DFT results

HSE06 predicts that Pb substituting for Bi in Cu4Sn3Bi in Pmm2 (1 in 4) has a DOS within ~0.4 eV of E_F of 0.306 states/eV per atom.

LDA predicts that neutral antisite tin on the copper sublattice in Ag2CuSnTe4 in I-42m, No. 121 (32-atom supercell) has a DOS within ~0.4 eV of E_F of 0.331 states/eV per atom.

r²SCAN predicts that fluorine-site oxygen in RbF2 in I4/mmm, No. 139 (1-in-16 replacement) has a DOS within ~0.4 eV of E_F of 0.991 states/eV per atom.

r2SCAN+rVV10 predicts that sulfur-site arsenic (site 3 of 3) in Sn4S3Se3Te2 in Pm, No. 6 (1-in-6 replacement) has a DOS within ~0.4 eV of E_F of 0.207 states/eV per atom.

r²SCAN gives titanium-site hafnium (site 4 of 4) in Ti8CN4 in P-4m2, No. 115 (1-in-16 replacement) a DOS within ~0.4 eV of E_F of 0.498 states/eV per atom.

GGA-PBEsol gives Ti2Zr2MoC5 in R3m, No. 160 a DOS within ~0.4 eV of E_F of 0.271 states/eV per atom.

HSE06 predicts that C substituting for N in Ba8AuN2 in P-1 (1 in 6) has a DOS within ~0.4 eV of E_F of 0.704 states/eV per atom.

HSE12s gives Ca2Pt2Sn in C2/m, No. 12 a DOS within ~0.4 eV of E_F of 0.358 states/eV per atom.

GGA-PBEsol predicts that HfIrCu4 in F-43m, No. 216 has a DOS within ~0.4 eV of E_F of 0.610 states/eV per atom.

r²SCAN gives Hf substituting for Zr (site 1 of 3) in Zr5Ga2C3 in C2/m (1 in 15) a DOS within ~0.4 eV of E_F of 0.294 states/eV per atom.

v2-sregTM predicts that Ta2MoSi2C5 in P3m1 has a DOS within ~0.4 eV of E_F of 0.425 states/eV per atom.

rev-vdW-DF2 gives Ta2NbW4 in Cm a DOS within ~0.4 eV of E_F of 0.654 states/eV per atom.